- interstitially incorporated Na in amorphous CaMgSi2O6, Fermi level at mid-gap: PBEsol on r²SCAN geometries (remark: not checked against measurements; a learned potential made the glass) q of the most stable charge state 1 e
- a-In-Ga-O (cation ratio In:Ga = 3:1), O atom (bonded to 3 In and 1 Ga; 2.36 Å from the defect) at an O vacancy (charge +2; the missing O was bonded to 3 In and 1 Ga; nearest metals Ga at 1.9 Å, In at 2.3 Å, In at 2.5 Å, In at 2.5 Å and In at 3.4 Å): DFT (r2SCAN) (remark: such values missed their lab check; a learned potential made the glass; includes a lasting rearrangement of the glass) ¹⁷O quadrupolar coupling constant C_Q -2.87 MHz, η (EFG) 0.19
- bare Ir(111) slab, Cl atom (in Cl5W; bonded to W) of reacted WCl6 (split into Cl5W (on Ir) and Cl (on Ir)), coverage 0.98 per nm²: PBEsol ΔSCF on r²SCAN+rVV10 geometries (remark: not checked against measurements; other products may be lower; a charge-transfer final state, so the main line may lie higher) ΔEB(Cl 2p3/2) relative to W-bonded Cl in WCl6 gas with the surface's pre-adsorption work function added -2.22 eV
- electron-impact cracking of CH3F gas to CH3⁺ + F + 2e⁻: PBE0-D3(BJ)//ωB97X-D3(BJ) thermochemical onset at 0 K 14.60 eV
- Al3Ta (I4/mmm), antisite disorder, D022 structure, long-range order parameter 0.00, where 1 is ordered and 0 random: r²SCAN on PBEsol geometries (remark: a cell changed shape, which a film might not allow) g(EF), electronic density of states per atom at the Fermi level 0.44 states/(eV atom), total energy per atom referenced to the perfect lattice 0.241 eV/atom
- bare W(110) slab, Mo atom (bonded to 5 Cl, and to 2 W of the surface) of intact adsorbed MoCl5, coverage 0.88 per nm²: r²SCAN ΔSCF on r²SCAN+rVV10 geometries (remark: not checked against measurements; may be in another magnetic state; at best metastable, as a reacted form is lower; less sure for a transition metal in a compound) Mo 3d5/2 chemical shift ΔEB referenced to Mo with 6 C neighbours in hexacarbonylmolybdenum vapour after adding the work function of the surface without the adsorbate -2.03 eV, initial-state part of the Mo 3d5/2 shift (relative to Mo bonded to 6 C in gaseous hexacarbonylmolybdenum, after adding the adsorbate-free surface's work function) 1.13 eV, final-state (screening) part of the Mo 3d5/2 shift (relative to Mo bonded to 6 C in gaseous hexacarbonylmolybdenum, after adding the adsorbate-free surface's work function) -3.16 eV
- one extra Ga atom in 7% F fluorosilicate glass (SiOF), charge +1, Fermi level at mid-gap, mean over cells' lowest sites: HSE06 on r²SCAN geometries (remark: not checked against measurements; the glass is a bond-switching model) incorporation energy relative to an isolated Ga atom -2.06 eV
- Ti(OMe)4 adsorbed on bare TiN(100), coverage 0.86 per nm², intact: r²SCAN+rVV10 (remark: this method missed its lab check; counts from the monomer, though the vapour can be largely dimers) adsorption energy (negative if bound) -4.33 eV
- tetragonal (P42/nmc) ZrO2 with Mg on 3.12% of the cation sites and compensating vacancies on 1.56% of the O sites, clamped to the polar phase's (111) plane at 0% biaxial strain, in its own lowest orientation, one quasi-random Zr31MgO63 cell: r²SCAN+rVV10 Bader charge of Mg (average) 1.77 e, Bader charge of Zr (average) 2.69 e, Bader charge of O (average) -1.35 e
- Ga-substituted Al0.67Sc0.33N in the layered hexagonal phase, kept flat, with Ga at 8.33% cation-site occupancy, clamped to the wurtzite phase's (0001) plane at -1% biaxial strain, one quasi-random Al28Sc16Ga4N48 cell: HSE06 on r²SCAN+rVV10 geometries (remark: not checked against measurements) VBM relative to the wurtzite film's VBM (anion-aligned) 1.52 eV, conduction-band edge referenced to that of the wurtzite film, with anion-site alignment -0.61 eV
- low-density amorphous InGaZnO4 (5.24 g/cm³), O atom (bonded to 2 Ga and 1 Zn at 1.82 to 1.97 Å), defect-free, quenched sample 8: DFT (r2SCAN) (remark: such values missed their lab check; a learned potential made the glass) ¹⁷O quadrupolar coupling constant C_Q 4.67 MHz, η (EFG) 0.67
- gas-phase dissociative ionization e⁻ + Fe(acac) → Fe + acac⁺ (rearranged) + 2 e⁻, acac: acetylacetonato: r²SCAN-D4//ωB97X-D3(BJ) (remark: not checked against measurements; a ground state's spin is unsure) thermochemical onset at 0 K 12.22 eV
- wurtzite-type AlN with gallium substituted on 4.17% and yttrium on 4.17% of the cation sites, stress-free, one quasi-random Al44Ga2Y2N48 cell: hybrid DFT (HSE06) (remark: the same calculation in r2SCAN+rVV10 missed its lab check) electronic dielectric constant in the basal plane 4.28, extraordinary component of the high-frequency dielectric tensor, E ∥ c 4.44
- Al(110) surface carrying 13.3 adsorbed fluorine atoms per nm², with no termination before adsorption, 0.90 nm² cell: r²SCAN+rVV10 (remark: a rebuilt layer, which a real surface needn't reach) number of back bonds broken in the simulation cell 28
- the gas-phase dissociative ionization e⁻ + CFCl2Br → CFCl2⁺ + Br + 2 e⁻: PBE0-D3(BJ)//ωB97X-D3(BJ) thermochemical onset at 0 K 10.65 eV
- 2H-aluminum nitride, Mn(Al), charge -1, 5 unpaired electrons, no free-carrier scattering, 1e20 defects/cm³: HSE06 (partly with r²SCAN force constants) + T-matrix and Boltzmann transport (remark: the same calculation in r2SCAN missed its lab check on dopants that give free carriers; the defect's scattering is probably a little low; leaves out scattering by the defect's spin or reorientation) average rate of phonon scattering by defects at 2 THz 0.39 ns⁻¹, average rate of phonon scattering by defects at 3 THz 3.2 ns⁻¹, average rate of phonon scattering by defects at 4 THz 30 ns⁻¹, average rate of phonon scattering by defects at 6 THz 150 ns⁻¹, average rate of phonon scattering by defects at 8 THz 80 ns⁻¹, average rate of phonon scattering by defects at 12 THz 90 ns⁻¹